formula & symmetry & system & functional & remark & carbon–oxygen bond distance in the defect center [Å] \\
\hline
monoclinic HfO2 & P21/c & C on O's site next to Sc on Hf's site, charge +1, at a 3-fold site of O, C1 symmetry & HSE06 at r2SCAN's lattice & the ground state's spin is unsure & 1.307 \\